Simulation summary

r2SCAN on HSE06 geometries gives a titanium dopant on an aluminum site next to a hydrogen interstitial in AlN (charge -1, spin 1/2, about Cs symmetry, nucleus: N with 3 Al at 1.85 to 1.86 Å and 1 Ti at 2.13 Å, 2.13 Å from the atom with the most spin) (remark: in a test radical the isotropic part was over 25% off the all-electron value) an isotropic hyperfine parameter A_iso of ¹⁴N of -0.73 MHz and a ¹⁴N anisotropic hyperfine constant b (A∥ = a + 2b) of 0.98 MHz.